Simulation summary

formula & system & theory & remark & result \\
\hline
amorphous 1:3:2 indium-gallium-zinc oxide & O atom (bonded to 3 In and 1 Zn; 3.13 Å from the defect) at an O vacancy holding one H (charge -1; as H on metal; the missing O was bonded to 1 In and 2 Ga; nearest metals Ga at 1.5 Å, Ga at 1.7 Å, In at 2.7 Å, Zn at 3.1 Å and In at 3.5 Å) & LAK on r2SCAN geometries & such values missed their lab check; a learned potential made the glass; metals trap two of the electrons, and in HSE06 such forms are almost never as stable as charge +1 & ¹⁷O C_Q -1.78 MHz \\
amorphous In-Ga-Zn oxide (In:Ga:Zn = 2:1:2) & O atom (bonded to 3 In and 1 Zn; 2.68 Å from the defect) at an O vacancy holding one H (charge -1; as H on metal; the missing O was bonded to 2 In and 2 Zn; nearest metals Zn at 2.0 Å, In at 2.1 Å, In at 2.3 Å, Zn at 2.4 Å and Ga at 2.7 Å) & LAK on r2SCAN geometries & such values missed their lab check; a learned potential made the glass; it may ionize in a larger cell; metals trap two of the electrons, and in HSE06 such forms are almost never as stable as charge +1 & ¹⁷O C_Q -2.61 MHz \\
amorphous InGaZnO4 (cooled at 3 K/ps) & O atom (bonded to 1 In, 1 Ga and 2 Zn; 3.60 Å from the defect) at an O vacancy (charge +2; the missing O was bonded to 1 In and 2 Ga; nearest metals Ga at 2.2 Å, In at 2.5 Å, Ga at 2.7 Å, Ga at 3.2 Å and In at 3.7 Å) & HSE06 on r2SCAN geometries & such values missed their lab check; a learned potential made the glass; includes a lasting rearrangement of the glass & ¹⁷O C_Q -3.16 MHz \\
a-In2O3 & O atom (bonded to 4 In; 2.67 Å from the defect) at interstitial H (charge -1; as H on metal; nearest metals In at 1.9 Å, In at 1.9 Å, In at 2.7 Å, In at 2.7 Å and In at 3.4 Å) & DFT-r2SCAN & such values missed their lab check; a learned potential made the glass; usually not the lowest form at this charge; includes a lasting rearrangement of the glass & ¹⁷O C_Q 3.67 MHz; asymmetry parameter of the nuclear quadrupole interaction 0.28 \\
a-Ga2O3 & O atom (bonded to 3 Ga at 1.80 to 2.02 Å), undefected host, quenched structure no. 3 & HSE06 on r2SCAN geometries & such values missed their lab check; a learned potential made the glass & ¹⁷O C_Q 5.26 MHz \\
amorphous InZnO_x (In/Zn = 1/5) & O atom (bonded to 1 In and 3 Zn at 1.90 to 2.22 Å), undefected host, quenched structure no. 1 & LAK on r2SCAN geometries & such values missed their lab check; a learned potential made the glass; the sign means little, as η is near 1 & ¹⁷O C_Q 2.80 MHz \\
amorphous Ga-Zn oxide (Ga:Zn = 5:1) & O atom (bonded to 1 Ga and 2 Zn; 2.69 Å from the defect) at an O vacancy holding one H (charge -1; as H on metal; the missing O was bonded to 3 Ga; nearest metals Ga at 1.5 Å, Ga at 1.7 Å, Ga at 2.1 Å, Ga at 3.2 Å and Ga at 3.4 Å) & HSE06 on r2SCAN geometries & such values missed their lab check; a learned potential made the glass; metals trap two of the electrons, and in HSE06 such forms are almost never as stable as charge +1 & ¹⁷O C_Q 4.88 MHz \\
amorphous InZnO_x (In/Zn = 1/1) & O atom (bonded to 2 In and 1 Zn at 1.93 to 2.13 Å), undefected host, quenched structure no. 3 & HSE06 on r2SCAN geometries & such values missed their lab check; a learned potential made the glass & ¹⁷O C_Q 5.53 MHz \\
amorphous 5:1:3 indium-gallium-zinc oxide & O atom (neighbours Ga at 1.83 Å (which has 4 O), Zn at 1.96 Å (4 O), Zn at 2.05 Å (4 O), In at 2.48 Å (6 O); 2.5 Å from the defect) at interstitial H (charge -1; as H on metal; nearest metals In at 1.8 Å, Zn at 1.9 Å, In at 2.3 Å, Ga at 2.5 Å and Zn at 3.4 Å) & HSE06 on r2SCAN geometries & such values missed their lab check; a learned potential made the glass; usually not the lowest form at this charge & ¹⁷O C_Q 3.16 MHz; asymmetry parameter of the nuclear quadrupole interaction 0.32 \\
amorphous In-Ga-Zn oxide (In:Ga:Zn = 2:2:1) & O atom (bonded to 1 In, 2 Ga and 1 Zn; 3.29 Å from the defect) at interstitial H (charge -1; as a hydroxyl; nearest metals Ga at 2.6 Å, In at 2.6 Å, Ga at 2.6 Å, In at 2.7 Å and Ga at 3.1 Å) & DFT-r2SCAN & such values missed their lab check; a learned potential made the glass; it may ionize in a larger cell; metals trap two of the electrons, and in HSE06 such forms are almost never as stable as charge +1 & ¹⁷O C_Q 3.69 MHz; asymmetry parameter of the nuclear quadrupole interaction 0.84 \\
amorphous 2:1:3 indium-gallium-zinc oxide & O atom (bonded to 2 Ga and 1 Zn at 1.82 to 1.98 Å), undefected host, quenched structure no. 2 & r2SCAN with semicore states & such values missed their lab check; a learned potential made the glass & ¹⁷O C_Q 4.41 MHz \\
amorphous 3:1:2 indium-gallium-zinc oxide & O atom (bonded to 2 In, 1 Ga and 1 Zn at 1.98 to 2.26 Å), undefected host, quenched structure no. 6 & HSE06 on r2SCAN geometries & such values missed their lab check; a learned potential made the glass; the sign means little, as η is near 1 & ¹⁷O C_Q -1.01 MHz \\
amorphous 4:2:3 indium-gallium-zinc oxide & O atom (bonded to 3 In and 1 Zn; 3.66 Å from the defect) at interstitial H (charge -1; as H on metal; nearest metals In at 1.8 Å, In at 2.2 Å, Zn at 2.4 Å, In at 2.5 Å and In at 3.1 Å) & DFT-r2SCAN & such values missed their lab check; a learned potential made the glass; usually not the lowest form at this charge & ¹⁷O C_Q -2.72 MHz; asymmetry parameter of the nuclear quadrupole interaction 0.37 \\
amorphous InZnO_x (In/Zn = 5/1) & O atom (bonded to 3 In; 3.25 Å from the defect) at an O vacancy holding one H (charge -1; as H on metal; the missing O was bonded to 3 In; nearest metals In at 1.9 Å, In at 2.0 Å, In at 2.4 Å, In at 2.7 Å and Zn at 4.0 Å) & HSE06 on r2SCAN geometries & such values missed their lab check; a learned potential made the glass; the structure isn't a minimum in HSE06; it may ionize in a larger cell; metals trap two of the electrons, and in HSE06 such forms are almost never as stable as charge +1 & ¹⁷O C_Q 5.34 MHz \\
amorphous 10:1:1 indium-gallium-zinc oxide & O atom (bonded to 4 In at 2.11 to 2.44 Å), undefected host, quenched structure no. 3 & LAK on r2SCAN geometries & such values missed their lab check; a learned potential made the glass & ¹⁷O C_Q 2.06 MHz \\
amorphous 2:1:1 indium-gallium-zinc oxide & O atom (bonded to 1 In, 1 Ga and 2 Zn at 1.91 to 2.16 Å), undefected host, quenched structure no. 3 & r2SCAN with semicore states & such values missed their lab check; a learned potential made the glass & ¹⁷O C_Q -3.04 MHz \\